First-principles data

[r2SCAN+rVV10 with HSE06 band edges] film of WN(0001) on Rb2Te(111) (remark: this method failed a lab check: a barrier's change between two metals on one substrate): electron barrier = 2.33 eV, hole barrier = 0.190 eV
[r2SCAN+rVV10 with HSE06 band edges] film of tetragonal YSi2(001) on MgO(100) (remark: this method failed a lab check: a barrier's change between two metals on one substrate): electron barrier = 3.54 eV, hole barrier = 3.16 eV
[r2SCAN+rVV10 with HSE06 band edges] Pt(001) on Sc2O3(110) (bixbyite structure): electron barrier = 3.21 eV
[r2SCAN+rVV10 with HSE06 band edges] Fd-3m LiZn(111) on P21/c TaON(100) (remark: this method failed a lab check: a barrier's change between two metals on one substrate): electron barrier = 0.474 eV, hole barrier = 2.60 eV
[r2SCAN+rVV10 with HSE06 band edges] Sr-terminated SrZrO3(101) with a Pd(111) overlayer: electron barrier = 2.64 eV
[r2SCAN+rVV10 with HSE06 band edges] film of Nb5N6(10-10) on SrSe(100), coincidence cell 2 (remark: this method failed a lab check: a barrier's change between two metals on one substrate): electron barrier = 0.373 eV, hole barrier = 2.57 eV
[r2SCAN+rVV10 with HSE06 band edges] film of PrMg2(111) on hexagonal GaN(10-10) (remark: this method failed a lab check: a barrier's change between two metals on one substrate; 4f levels left out): electron barrier = 0.622 eV, hole barrier = 2.58 eV
[r2SCAN with HSE06 band edges] GaAs(110)/NiGa interface (remark: this method failed a lab check: a barrier's change between two contacts on one III–V crystal; this method failed a lab check: a barrier's change between two nitrides or other such compounds on Si or Ge): electron barrier = 0.627 eV, hole barrier = 0.598 eV